{"compound": "WHCp adsorbed on W(110)", "method": "r²SCAN+rVV10//rev-vdW-DF2", "remark": "the same calculation in rev-vdW-DF2 missed its lab check", "formation energy referenced to solid W and gas-phase CH4 and H2 [eV]": 4.33}
{"compound": "gas-phase ion-pair formation e⁻ + Et2S → CH3CH2SCH2⁺ + CH3⁻ + e⁻", "system": "parent molecule: diethyl sulfide", "method": "CCSD(T)//ωB97X-D3(BJ)", "remark": "not checked against measurements", "thermochemical reaction threshold ΔE(0 K) [eV]": 10.21}
{"compound": "the gas-phase dissociative electron attachment e⁻ + TaO(OH) → TaO⁻ + OH", "method": "r²SCAN-D4//ωB97X-D3(BJ)", "remark": "not checked against measurements", "thermochemical reaction threshold ΔE(0 K) [eV]": 4.27}
{"compound": "clean Al-terminated RuAl(100) surface (CsCl-type structure)", "system": "142 Å² surface supercell", "method": "LAK + Boltzmann transport", "remark": "the same calculation in r2SCAN missed its lab check on pure metals", "1 − p, with p the Fuchs specularity parameter (0 for specular reflection)": 0.014, "excess resistivity × film thickness per surface, thick-film limit [μΩ cm nm]": 0.12, "non-specularity 1 − p of electron scattering, unrelaxed geometry (0 if specular)": 0.063, "fully diffuse value of one surface's contribution to (ρ − ρ_0)d in a thick film [μΩ cm nm]": 8.22}
{"compound": "polar tetragonal (P4mm) PbTiO3(001) slab between the (001) faces of two short-circuited platinum electrodes", "system": "17 cation planes thick, ending in TiO2, at -2% biaxial strain, fcc Pt strained to fit the film, abrupt single-domain model, at the interface that the polarization points away from", "method": "r²SCAN+rVV10", "remark": "not checked against measurements", "interlayer spacing between the last cation layer of the film and the first electrode layer [Å]": 2.46, "out-of-plane buckling of the electrode's atomic layer adjacent to the film [Å]": 0.00, "σ_Bader (electrode half next to the interface) [e/nm²]": 2.20, "Bader atomic charge averaged over the film's outermost O atoms [e]": -1.08, "z(outermost O) − z(outermost cations) in the film (z pointing outward) [Å]": 0.41}
{"compound": "amorphous Ta2O5 surface bearing 4.7 OH groups per nm²", "system": "reaction SiMe3(NMe2) → SiMe3* + NMe2* (SiMe3(NMe2) = (dimethylamino)trimethylsilane), at a gas pressure of 10 Pa, in a 1.27 nm² simulation cell", "method": "transition-state theory on r²SCAN+rVV10", "remark": "this method missed its lab check on sticking probabilities; one patch of a glass that a learned potential made; the product can fall back, so it assumes a further step that takes 1 s; the slab has a lower form; with estimated vibrations", "log10 of net reaction events per site per second at 150 °C, disregarding competing reactions": 0.1, "log10 of net reaction events per site per second at 250 °C, disregarding competing reactions": -2.7, "log10 of net reaction events per site per second at 350 °C, disregarding competing reactions": -4.5, "log10 of net reaction events per site per second at 450 °C, disregarding competing reactions": -5.9}
{"compound": "electron-attachment-induced cleavage of vapor-phase GaCl(NH2) into neutral Ga(NH2) and the atomic chlorine anion", "method": "r²SCAN-D4//ωB97X-D3(BJ)", "remark": "not checked against measurements", "thermochemical reaction threshold ΔE(0 K) [eV]": -0.93}
{"compound": "dissociation of gaseous TiCl4(CO)⁻ into TiCl4⁻ and CO", "method": "ωB97M-V//ωB97X-D3(BJ)", "remark": "not checked against measurements; far from the other functionals", "dissociation energy D_0 [eV]": 0.09}